Simulation summary

ZrHfCS (No. 164), S-site Se (Se$_\text{S}$), 1 in 8 / r²SCAN+SOC / average DOS within approximately ±0.4 eV of the Fermi level 0.210 states/eV per atom
CuHfSc$_{2}$(1 1 0) (No. 123), 6.7 Å film / DFT (r2SCAN) / work function φ 3.3 eV
GaTaO4 (I41md) / DFT-PBEsol / enthalpy of formation -2.5 eV/atom
Al$_{2}$CaTe$_{4}$(1 0 0) (No. 97), 12.0 Å film / DFT-PBEsol / ionisation energy 5.6 eV
MoZr$_{5}$ (No. 123), Zr-site Mn (Mn$_\text{Zr}$) (next to 4 Mo and 9 Zr), 1 in 20 / DFT-PBEsol / energy of substitution 0.5 eV
Mg3HgTe4 (P-43m), In substituting for Hg, 1 in 4 / r²SCAN+D4 / energy of substitution 0.3 eV
GaCu$_{4}$Pd$_{7}$ (No. 164) / GAM / average DOS within approximately ±0.4 eV of the Fermi level 0.512 states/eV per atom
RhTa$_{5}$ (No. 123), Ta-site Mn (Mn$_\text{Ta}$) (site 2 of 3), 1 in 20 / r²SCAN+rVV10 / energy of substitution 0.3 eV
Co$_{4}$FeCr$_{3}$ (No. 42) / MEAM (force field) / atomic volume 11 Å3/atom
Nb4Cr2RuPd (Pm) / rMS-RPBEl / average DOS within approximately ±0.4 eV of the Fermi level 0.804 states/eV per atom / spin polarisation in the vicinity of the Fermi level -0.03 % / highest spin moment of any atom 1.858 μ_B
La2Y2PtCu3 (Pmm2) / DFT (r2SCAN) / v$_{t}$ (polycrystal) 1.607 km/s / θ$_{D}$ from the mean sound velocity 188.3 K
Mo$_{2}$C (No. 60), C-site O (O$_\text{C}$), 1 in 8 / DFT-PBEsol / average DOS within approximately ±0.4 eV of the Fermi level 0.602 states/eV per atom
tiemannite (HgSe), Hg-site Co (Co$_\text{Hg}$), 6.25% Co / r²SCAN+rVV10 / total magnetization of the cell 2.926 μ_B / highest spin moment of any atom 2.368 μ_B
ordered Mg$_{0.875}$Zn$_{0.125}$ (No. 156), neutral vacancy on the Mg sublattice (V$_\text{Mg}$) (site 3 of 3), 72-atom cell / hybrid DFT (HSE06) / average DOS within approximately ±0.4 eV of the Fermi level 0.311 states/eV per atom
AlW$_{2}$, film, in (11-20) orientation,, about 13 Å thick ({110} on the underlying cubic axes), with Pt for the outermost Al / SG4 / calculated bandgap energy 0.0 eV
ScAuSn (P-62m) / PET-MAD-S 1.6 (machine-learned potential) / enthalpy of formation -0.7 eV/atom
Zr4CoGa (P4/mcc), (101) surface, 8.3 Å film / DFT (r2SCAN) / work function φ 3.6 eV
ordered Mg$_{0.25}$Cd$_{0.5}$Hg$_{0.25}$Se (No. 25) / hybrid DFT (HSE06) / calculated maximum gap around the Fermi energy 1.399 eV / calculated E$_{gap}$ (HOMO-LUMO) 1.399 eV
Ni$_{6}$Co$_{6}$RuFe (No. 38) / DFT-PBEsol / enthalpy of formation 0.0 eV/atom
InGaAl4As6 (Cm) / r²SCAN-L / effective mass of electrons 0.11 m_0
Pd$_{2}$Ti (No. 139), Ti-site Hf (Hf$_\text{Ti}$), 1 in 9 / DFT (LDA) / average DOS within approximately ±0.4 eV of the Fermi level 0.662 states/eV per atom
ScYCSe (No. 160) / PET-OMat-S (machine-learned potential) / B$_{0}$ 100 GPa
BaPbHfZrO6 (F-43m) / DFT-PBEsol / effective mass of electrons 0.36 m_0
ordered Sn$_{0.5}$Ge$_{0.5}$SSe (No. 8) / SevenNet-0+D3(BJ) (machine-learned potential) / B$_{0}$ 23 GPa
Ta$_{4}$HfC$_{5}$ (No. 87) / MS1 / average DOS within approximately ±0.4 eV of the Fermi level 0.285 states/eV per atom
ZnCaO$_{2}$(10-10) (No. 152), 15.7 Å film / DFT-PBEsol / γ$_{surf}$ 1.0 J/m^2
Ca4Ta4SO13 (P1), close pair / r²SCAN+rVV10 (remark: doubtful: it includes the strain energy of another functional's geometry) / pair interaction energy (negative = attractive) -0.545 eV
ordered Zr$_{0.5}$Ti$_{0.5}$B$_{2}$(11-20) (No. 191), 7.7 Å film / DFT-PBEsol / γ$_{surf}$ 4.0 J/m^2
AuCo$_{4}$Ti (No. 216) / DFT (r2SCAN) (remark: doubtful) / total magnetic moment per atom 1.0 Bohr magnetons per atom
ordered In$_{0.25}$Al$_{0.75}$P (No. 7), neutral vacancy on the In sublattice (V$_\text{In}$), 32-atom cell / hybrid DFT (HSE06) (remark: doubtful: the cell, or its vacuum, may be too small for this result) / calculated maximum gap around the Fermi energy 1.472 eV / calculated E$_{gap}$ (HOMO-LUMO) 0.998 eV / total magnetization of the cell 1 μ_B / highest spin moment of any atom 0.434 μ_B
Al$_{2}$TeSe$_{4}$ (No. 87) / PET-OMat-S (machine-learned potential) / enthalpy of formation -0.6 eV/atom
NpOSe (No. 129), Se-site S (S$_\text{Se}$), 1 in 8 / PBEsol+U / total magnetization of the cell 24.83 μ_B / highest spin moment of any atom 2.998 μ_B